First-principles data

Formula  Space group  Theory  Transverse speed of sound in a polycrystal [km/s]  Elastic Debye temperature [K]
La₃Y₂GaSe₄  Cm  PET-OMAD-S (machine-learned potential)  1.977  221.9
FeNi5Ga2  I4/mmm  DFT (PBEsol)  2.982  444.2
Mg8SiGe3  Pm-3m  DFT (PBEsol)  3.890  460.3
Li₄Sr₄BiSb₃  I4mm  PET-MAD-S 1.6 (machine-learned potential)  2.405  259.6
In₂SnGeO₇  Cm  MACE-MPA-0 (machine-learned potential)  2.708  371.5
Zr₆Co₆LiNi₂  Immm  PET-OMat-S (machine-learned potential)  2.049  277.8
Co₁₀Ni₅Pt  Immm  MACE-MPA-0 (machine-learned potential)  3.377  499.2
Sr2Pb2SiGe  Pmn21  MACE-MPA-0 (machine-learned potential)  1.310  142.5
CsRb3F8  Immm  DFT (PBEsol)  1.766  219.1
MnCuGa  P6₃/mmc  DFT (PBEsol)  2.943  418.5
ordered Mg₀.₅Zn₀.₅Se  Cm  DFT (PBEsol)  2.180  251.8
Sc₄Rh₈Zn₂InGe  C2/m  PET-OMat-S (machine-learned potential)  2.804  373.5
Hf4ZrAl  P-6  PET-OMAD-S (machine-learned potential)  2.133  257.4
Ag₃Br₃Cl₂  Cm  PET-OMat-S (machine-learned potential)  1.152  123.6
Nb₂Mn₃Ge  P6₃/mmc  DFT (PBEsol)  3.327  467.6
chalcopyrite lithium gallium selenide  -  DFT (PBEsol)  1.983  231.3